First-principles data

HISS gives the O(N)–Li(Ga) center in GaN (net spin 2 μB at charge +1 and 1 μB at charge 0) (remark: such values missed their lab check) an E(q = +1, Req of q = 0) − E(q = +1, Req of q = +1) of 0.79 eV, a Huang–Rhys factor S for relaxation in charge state +1 from the geometry of charge state 0 of 19, an accepting-mode phonon energy ħΩ for charge state +1, along the +1/0 configuration coordinate of 36 meV, an E(q = 0, Req of q = +1) − E(q = 0, Req of q = 0) of 0.95 eV, a Huang–Rhys factor S for relaxation in charge state 0 from the geometry of charge state +1 of 19 and an accepting-mode phonon energy ħΩ for charge state 0, along the +1/0 configuration coordinate of 46 meV.

DFT-PBEsol gives the band of the Ga-O stretch of OH bonded to Ga (one mode per cell) at the reacting site after the step O-H* + O-AlCl2* → (O)2AlCl* + HCl (earlier: AlCl3 monomer binds at O-H and loses Cl as HCl) on amorphous InGaZnO4 with 6.9 OH/nm² (1.2 nm² cell) (remark: not checked against measurements; one small patch, and a learned potential made the glass; other bonds also changed, which the equation doesn't show; the product may have lower forms) an out-of-plane IR intensity per cell of 17 km/mol.